Simulation summary

1. ClFO3Si2 (#143): r²SCAN+rVV10 crystal density 2.03 g/cm³, signed distance to the hull of all other phases (positive above) 30 meV/atom, crystal binding energy relative to isolated atoms 5.72 eV per atom
2. calcium cobalt rhodium silicide (CaCoRh2Si2) (#65): DFT-r2SCAN crystal density 6.59 g/cm³, crystal binding energy relative to isolated atoms 5.28 eV per atom, D(EF) 0.41 per eV per atom
3. strontium gold oxide (SrAu2O4) (#88): DFT-r2SCAN crystal density 9.21 g/cm³, signed distance to the hull of all other phases (positive above) -220 meV/atom, crystal binding energy relative to isolated atoms 4.10 eV per atom
4. Li-Pd-Al compound LiPd2Al (#225): DFT-PBE crystal density 7.46 g/cm³, signed distance to the hull of all other phases (positive above) -130 meV/atom, crystal binding energy relative to isolated atoms 3.92 eV per atom, D(EF) 0.44 per eV per atom
5. H2K2P (#8): DFT-PBEsol crystal density 1.65 g/cm³
6. cesium rubidium lead fluoride (Cs2RbPbF6) (#225): DFT-r2SCAN crystal density 4.83 g/cm³, signed distance to the hull of all other phases (positive above) 45 meV/atom, crystal binding energy relative to isolated atoms 3.71 eV per atom
7. BiGeO6Ta (#9): r²SCAN+rVV10 crystal density 8.90 g/cm³, signed distance to the hull of all other phases (positive above) 50 meV/atom, crystal binding energy relative to isolated atoms 5.80 eV per atom
8. NaGeReO6 (P312): DFT-r2SCAN crystal density 5.62 g/cm³, signed distance to the hull of all other phases (positive above) 194 meV/atom, crystal binding energy relative to isolated atoms 5.02 eV per atom